Computed values

[ωB97M-V//r2SCAN+rVV10] OH/H-terminated Si(100)-(2×1), one of each per dimer, with all OH groups on the same side of the dimer row, reaction O-H* + GaMe3 → O-GaMe2* + CH4 (first ligand exchange), 1.18 nm² simulation cell (remark: not checked against measurements): adsorption energy before reaction (negative if bound) = -0.93 eV, reaction energy from separated reactants to separated products = -1.64 eV, E_rxn with the gaseous product still adsorbed, relative to the separated reactants = -1.53 eV
[B2GP-PLYP-D3(BJ)//ωB97X-D3(BJ)] gaseous FeF2(CO)3, name: tricarbonyldifluoroiron (remark: not checked against measurements; a ground state's spin is unsure): adiabatic ionization energy = 8.76 eV
[LAK on r2SCAN geometries] amorphous In-Ga-Zn oxide (In:Ga:Zn = 2:1:1), O atom (bonded to 2 Ga and 2 Zn; 2.62 Å from the defect) at an O vacancy holding one H (charge +1; as H on metal; the missing O was bonded to 2 Ga and 1 Zn; nearest metals Ga at 1.9 Å, Zn at 1.9 Å, Ga at 2.4 Å, Ga at 2.4 Å and Ga at 3.4 Å) (remark: such values missed their lab check; a learned potential made the glass; the sign means little, as η is near 1): ¹⁷O quadrupole coupling constant (C_Q) = 2.47 MHz
[RPBE//rev-vdW-DF2] atomic O coadsorbed with Cp on Rh(111) (Cp preadsorbed at 1.9 per nm²), periodic surface cell of 1.57 square nanometres (remark: the same calculation in rev-vdW-DF2 missed its lab check on clean surfaces; the clean surface's cell may differ in width): shift in adsorption energy vs. the clean surface (positive if weaker) = 0.06 eV
[r2SCAN molecular dynamics] Si₃N₄, silicon recoil atom, β-Si3N4 structure, bonded to 4 N, 182-atom cell at 0 K, kicked along [0.18 -0.36 0.18 -1], 49° from pointing at a bonded neighbour, on a line that passes 0.8 Å from the Si atom 4.1 Å ahead: greatest distance of the primary recoil atom from its original site for an initial kinetic energy of 35.7 eV = 2.97 Å, greatest distance of the primary recoil atom from its original site for an initial kinetic energy of 42.8 eV = 3.13 Å, greatest distance of the primary recoil atom from its original site for an initial kinetic energy of 51.4 eV = 3.28 Å, greatest distance of the primary recoil atom from its original site for an initial kinetic energy of 61.6 eV = 3.55 Å, greatest distance of the primary recoil atom from its original site for an initial kinetic energy of 67.5 eV = 4.55 Å, greatest distance of the primary recoil atom from its original site for an initial kinetic energy of 74 eV = 5.16 Å
[PBE0-D3(BJ)//ωB97X-D3(BJ)] gas-phase dissociative ionization e⁻ + Zn(MeCp) → Zn⁺ + MeCp + 2 e⁻ (remark: not checked against measurements): thermodynamic threshold energy at 0 K = 9.88 eV
[r2SCAN+rVV10] freestanding (100)-oriented tetragonal HfO₂ (P42/nmc) thin film with a thickness of 8 cation layers, hkl for a 3.6 × 3.6 × 5.2 Å cell, ε_biax = +3%, bare (remark: not checked against measurements; the film left that phase as it relaxed, and what it became depends on the search): avg. cation Bader charge, cation layer no. 1 from surface, avg. of both faces = 2.61 e, avg. cation Bader charge, cation layer no. 2 from surface, avg. of both faces = 2.63 e, avg. cation Bader charge, cation layer no. 3 from surface, avg. of both faces = 2.64 e, avg. cation Bader charge, cation layer no. 4 from surface, avg. of both faces = 2.65 e
[rev-vdW-DF2//r2SCAN+rVV10] model SiOCH: methylated a-SiO₂, 2.8 Si-CH₃ nm⁻², 1.4 OH nm⁻², reaction O-H* + Ru(cymene)(chd) → O-Ru(cymene)(chd·H)* (Ru(cymene)(chd) = (1,3-cyclohexadiene)(p-cymene)ruthenium), 1.45 nm² periodic slab model (remark: r2SCAN+rVV10 missed its lab check on barriers; a lower path may exist; one patch of a glass that a learned potential made; the slab may have a lower form): barrier height measured from the adsorbed state = 0.92 eV, transition-state energy relative to the separated reactants = 0.12 eV
[rev-vdW-DF2] Al(CH₃)₂Cl(a) → Al(CH₃)Cl(a) + CH₃(a) on the molybdenum (321) surface (remark: a lower path, on which other bonds change too, may exist; it probably has a faster way to split; further bonds break past the saddle): aluminum-carbon distance in the activated complex (bond being broken) = 2.43 Å, absolute value of the transition-state imaginary frequency, frozen slab = 143 1/cm, net charge on the adsorbate at the saddle point (Bader partitioning) = -0.45 e, ZPE correction to the forward barrier = -0.02 eV
[HSE06] SiO2 on Si(001) (model 3), Si dangling bond (backed by three Si, a centre of the Pb family) with added F near the interface, 0.9 Å into the Si from interface 1 (remark: one site in one model; shallow levels aren't counted; a lower structure may be missing): stable charge q for EV ≤ EF ≤ EC of Si = 0.00 e
[r2SCAN ΔSCF on HSE06 geometries] amorphous SiO₂ capped with amorphous Hf₀.₅Zr₀.₅O₂, Zr atom (bonded to 6 O at 2.02 to 2.53 Å; 6.0 Å into the amorphous Hf0.5Zr0.5O2 from the interface) in a stack (remark: atoms' shifts narrowly missed their lab check; one small model of the interface): Zr 3d XPS peak shift towards higher binding energy from the average position inside the amorphous Hf₀.₅Zr₀.₅O₂ = 0.24 eV
[r2SCAN+rVV10] rearranged configuration of the OH-covered amorphous InGaZnO₄ surface after exchange of 1.7 OH groups per nm² for Br, in-plane supercell area: 1.16 nm2 (remark: from a provisional projection; one patch of a glass that a learned potential made): mean ICOHP per Br–In bond, added Br with 1 In neighbours = -5.00 eV, ⟨ICOBI⟩(Br–In), added Br, CN_In = 1 = 0.74
[CCSD(T)//ωB97X-D3(BJ)] gas-phase electron-impact dissociative ionization SiHBrI₂ + e⁻ → Br⁺ + SiHI₂ + 2e⁻ (remark: not checked against measurements): thermodynamic threshold energy at 0 K = 15.38 eV
[RPBE//rev-vdW-DF2] Ru(cymene) adsorbed on Ru(0001), cymene: p-cymene (remark: the same calculation in rev-vdW-DF2 missed its lab check): formation energy relative to Ru(s), CH₄(g) and H₂(g) = 10.37 eV
[r2SCAN] Ir [Fm3̄m], isolated 0.68 nm thick (110) slab, 5 monolayers, 300 K, transport along [11̄0] (remark: not checked against measurements; magnetic here, unlike the bulk, perhaps spuriously; functionals differ widely on its moments): ballistic conductance divided by width (Gb/W) = 12.9 G₀/nm, Sharvin conductance per unit area = 1.47 ×10¹⁵ S/m², ballistic conductance per area normalized to the bulk value = 0.731, ratio of electrical conductivity to that of the bulk for a common constant relaxation time = 0.571, ratio of majority-spin to total ballistic conductance = 52 %
[RPBE//rev-vdW-DF2] reaction cyclo[C(CCH)CCHCHCH]* → cyclo[C(C)CCHCHCH]* + CH* on Ni/Si-terminated NiSi(111) (remark: not checked against measurements; the surface itself rearranges): reaction energy E_rxn, non-interacting separate adsorbates = 0.64 eV
[r2SCAN+rVV10] adsorbed nickel cluster of 5 atoms on the clean W-terminated WC(0001) surface, most stable structure that is 3D or stands on the surface: minimum Ni-Ni interatomic distance in the cluster = 2.28 Å, nearest-neighbour distance to surface W = 2.39 Å, Bader charge transfer from the cluster to the support (positive when the cluster loses electrons) = -1.43 e, net Hirshfeld spin moment of the cluster = 2.2 Bohr magnetons, adhesion energy relative to the free cluster frozen in its supported geometry (positive = bound) = 13.12 eV
[RPBE at r2SCAN's lattice] monoclinic Ga₂O₃, Si_{Ga} defect, charge +1, at a 4-fold site of Ga, Cs symmetry, local vibrational mode: the 2nd highest of 4 (remark: its lab check passed, but had no case like this): harmonic vibrational frequency = 874 1/cm
[r2SCAN+rVV10 on r2SCAN geometries] amorphous InGaZnO₄ with one added Al atom, in charge state +3, mean value across supercells (remark: not checked against measurements; a learned potential made the glass; a lower path may be missing): overall barrier to travel 10 Å from the most stable position = 3.34 eV
[r2SCAN with HSE06 band edges] Si2ON2 [Cmc21], interstitial Cl, with the pure elements as reservoirs (remark: a lower state may be missing; not checked against measurements): defect formation enthalpy with the Fermi energy at midgap = 1.39 eV, equilibrium charge state for a mid-gap Fermi level = -1 e
[B2GP-PLYP-D3(BJ)//ωB97X-D3(BJ)] gas-phase dissociative ionization e⁻ + Ta(NtBu)F3 → Ta(NtBu)F2⁺ + F + 2 e⁻ (remark: not checked against measurements): thermodynamic threshold energy at 0 K = 14.25 eV
[r2SCAN+rVV10] rutile-type TiO₂ with 2 substitutional Y on the Ti sublattice and 1 vacancy on the O sublattice per 8-formula-unit cell, (110) film held at 0% biaxial epitaxial strain, most favorable configuration found, Imm2 (No. 44), ideal rutile coordinate system with a ≤ b (remark: this method missed its lab check; for one orientation of the dopants; r2SCAN+rVV10 missed a lab check of how strain shifts anatase's soft mode; undoped rutile TiO2 comes out much too soft): wavenumber of the soft transverse optical phonon polarised along a = 251 1/cm, ω_soft (E ∥ b) = 251 1/cm, frequency of the soft mode polarized along c = 123 1/cm, relative weight of the soft mode in the phonon part of the permittivity (E ∥ a) = 0.29, relative weight of the soft mode in the phonon part of the permittivity (E ∥ b) = 0.29, soft-mode fraction of the ionic dielectric constant along c = 0.27
[transition-state theory on PBEsol with r2SCAN+rVV10's prefactor] W adatom on Au(111) (remark: the same calculation in r2SCAN+rVV10 missed its lab check on barriers; the adatom is metastable, as it's lower once it enters or rearranges the surface; only a scale, as the barrier is under 3 kT): per-path rate constant for hopping in the lowest-barrier direction at 25 °C = 2.9e+11 s⁻¹, per-path rate constant for hopping in the lowest-barrier direction at 100 °C = 4.2e+11 s⁻¹, per-path rate constant for hopping in the lowest-barrier direction at 250 °C = 6.4e+11 s⁻¹, per-path rate constant for hopping in the lowest-barrier direction at 400 °C = 8.1e+11 s⁻¹
[HSE06 on r2SCAN geometries] interstitial metal impurity, Cu, in hydrogenated amorphous Si with 10 at.% H, EF = E_CBM − Eg/2 (remark: not checked against measurements; a learned potential made the glass): most stable charge state = 1 e
[PBEsol] C54-TiSi₂, Al_{Ti} defect (remark: not checked against measurements): minimum principal component of the elastic dipole tensor (positive = expansive) = -1.0 eV, intermediate eigenvalue of the elastic dipole tensor (positive for lattice expansion) = 1.5 eV, largest principal value of the elastic dipole tensor (positive for lattice expansion) = 4.6 eV
[PBEsol on rescaled r2SCAN geometries] AlIr [Pm3̄m], freestanding 0.44-nm-diameter nanowire oriented along the [111] direction, modeled as a periodic Al₃Ir₃ cell of 6 atoms (remark: this method missed its lab check on elements' work functions): work function = 4.80 eV
[rev-vdW-DF2] SiHMe3 adsorbed on bare W(110), coverage 0.88 per nm², intact (remark: the same calculation in r2SCAN+rVV10 missed its lab check; at best metastable, as a reacted form is lower in r2SCAN+rVV10): adsorption energy (negative if bound) = -0.39 eV
[PBEsol] SrHfO₃ in the perovskite structure with 1 Sc and 1 F substituting for Hf and O, respectively, per 8 f.u., lowest-energy configuration found, zero stress, space group P1, pseudocubic axes with a ≤ b ≤ c (remark: the same calculation in PBEsol on the r2SCAN+rVV10 structure missed its lab check): ε∞ along a = 4.39, electronic dielectric constant ε∞ along b = 4.28, high-frequency relative permittivity parallel to the c axis = 4.39
[vdW-DF2] BuNH2 adsorbed on bare TiN(100), molecular adsorption, coverage 0.86 nm⁻²: min. d(N–Ti), adsorbate N to surface Ti = 2.38 Å
[scalar-relativistic r2SCAN] Xe + Xe system (two neutral atoms in free space), lowest-energy state found, zero impact parameter, as a function of c.m. collision energy (remark: this method missed its lab check on noble gases' repulsion below 80 eV): apsis of the collision at 1000 eV = 0.756 Å, apsis of the collision at 3000 eV = 0.539 Å
[LDA] tetragonal (P42/nmc) HfO2 with Y on 6.25% of the cation sites and compensating vacancies on 1.56% of the O sites, clamped to the polar phase's (001) plane at -3% biaxial strain, in its own lowest orientation, one quasi-random Hf30Y2O63 cell (remark: the same calculation in r2SCAN+rVV10 missed its lab check): orientationally averaged static dielectric constant, clamped cell = 33.7, mechanically clamped static dielectric constant in the film's thickness direction, with the fourfold axis in that direction = 20.6, smallest principal component of the clamped static dielectric tensor = 20.5, middle eigenvalue of the static dielectric tensor at fixed strain = 40.1, largest eigenvalue of the static dielectric tensor at fixed strain = 40.4
[RPBE] fcc Cu, vacancy-mediated Ru diffusion on the Cu sublattice, path: the lowest for long-range travel (remark: a rival form or path lies close; the same calculation in PBEsol missed its lab check): migration volume (positive if pressure raises the barrier) = 0.3 Å^3, dE_m/dε for in-plane biaxial strain, (111) plane (ε > 0 in tension, min. over orientations) = -27 meV/%, highest slope of migration energy vs. tensile biaxial strain in the (111) plane among hop orientations = 22 meV/%, lowest (signed) strain coefficient of the migration energy among orientations, under uniaxial tension along [100] = -68 meV/%, max. dE_m/dε over orientations (uniaxial stress ∥ [100], tensile ε > 0) = 33 meV/%